Simulation summary

Compound	Space group	System	expt.	Theory	Remark	Work function [eV]
YCBr	-	sheet	-	GGA-PBE	-	4.54
chromium monosilicide	P213	(001) facet, film thickness 6.8 Å	CrSi (P213): work function = 3.47 eV (298 K)	GGA-PBE	doubtful	4.28
tin monoxide	-	In_Sn in a sheet, doped with 25% indium	-	GGA-PBE	-	4.51
Nb2SiC	P4/mmm	(110) facet, film thickness 4.8 Å	-	GGA-PBE	-	4.53
NbSn2Se6	-	2D form	-	PBE+rVV10L	-	5.44
silver	Fm-3m	(111) facet, film thickness 7.0 Å	work function = 4.5 eV (single crystal, (111) face, 298 K, UPS secondary electron cutoff)	GGA-PBEsol	-	4.54
RuCoNi	P3m1	(11-20) facet, film thickness 5.2 Å	-	GGA-PBEsol	-	4.56
Ag2Ga	P-62m	(10-10) facet, film thickness 13.6 Å	-	GGA-PBE	-	4.40
dicobalt boride	I4/mcm	(101) facet, film thickness 8.1 Å	-	revPBE	-	4.53
antimony	-	(0001)-oriented slab, t ≈ 7 Å, outermost Sb atoms replaced with Bi	-	LDA	-	4.23
CrB-type nickel monoboride	-	(100) facet, film thickness 5.8 Å	-	BLYP	-	4.59
α-molybdenum disilicide	-	(001) facet, film thickness 3.9 Å	MoSi2 (I4/mmm): work function = 4.73 eV	WC	-	4.46
CoFe	R-3m	(11-20) facet, film thickness 7.5 Å	-	GGA-PBE	-	4.10
Ti2CoPtSi2	P21/m	(010) facet, film thickness 7.4 Å	-	GGA-PBE	-	4.31
dibarium nitride	R-3m	(10-11) facet, film thickness 10.1 Å	-	r²SCAN	-	2.01
NbSe2	-	neutral Nb vacancy in a sheet, under +2.4% of biaxial strain in its plane, 36-atom cell	-	GGA-PBE	-	5.56
PtAl	-	(001)-oriented slab, ~10 Å thick	-	r²SCAN	-	4.54
lead	-	(001)-oriented slab, t ≈ 7 Å, outermost Pb atoms replaced with Bi	-	BLYP	-	4.11
TiNbCN	P4/mmm	(110) facet, film thickness 8.8 Å	-	GGA-PBE	-	3.35
costibite cobalt antimony sulfide	-	(100) facet, film thickness 8.9 Å	-	GGA-PBEsol	-	4.83
ferrous chloride	P42/mnm	(100) facet, film thickness 5.9 Å	-	LDA	not the ground state	5.52
Ti2CN	C2/m	(010) surface, 7.5 Å film	-	r²SCAN	-	3.53
HfTaSe4	P2/m	2D form, 3 monolayers	-	PBE+D3(BJ)	-	4.82
Si5CGe4	Imm2	(100) surface, 7.5 Å film	-	LDA	-	4.94